Calculated properties

TiVP4O14 in P1, neutral V-on-P antisite (site 2 of 4), 40-atom cell by DFT (r2SCAN) -> net spin moment of the cell 2 μB, largest spin moment on one atom 0.812 μB
2H-aluminum monophosphide, neutral v_Al, 36-atom simulation cell by rev-vdW-DF2 (remark: doubtful: the moment doesn't fit the electron count, so bands are partly filled on this k-mesh) -> net spin moment of the cell 1.498 μB, largest spin moment on one atom 0.233 μB
wurtzite magnesium selenide, neutral Cuᵢ, 36-atom simulation cell by DFT-LDA (remark: doubtful: the moment doesn't fit the electron count, so bands are partly filled on this k-mesh) -> net spin moment of the cell 0.505 μB, largest spin moment on one atom 0.075 μB
chalcopyrite BeSiN2 in I-42d, neutral N interstitial, 32-atom cell by DFT (PBEsol) -> net spin moment of the cell 1 μB, largest spin moment on one atom 0.460 μB